DFT results

formula  symmetry  functional  result
GdHoO2Se  P3m1  r²SCAN  electrons per atom (filled shells, Gd 5d) 1.4; band centre from the valence band top (filled shells, Gd 5d) -3.44 eV; electrons per atom (filled shells, Gd 4f) 7.1; band centre from the valence band top (filled shells, Gd 4f) -3.81 eV; electrons per atom (filled shells, Ho 5d) 1.4; band centre from the valence band top (filled shells, Ho 5d) -3.44 eV
GaTi₆Sb  No. 200  r²SCAN  electrons per atom (filled shells, Ti 3d) 3.0; band centre from the Fermi level (filled shells, Ti 3d) -1.28 eV; electrons per atom (filled shells, Ga 4s) 1.2; band centre from the Fermi level (filled shells, Ga 4s) -6.93 eV; electrons per atom (filled shells, Ga 4p) 2.9; band centre from the Fermi level (filled shells, Ga 4p) -2.36 eV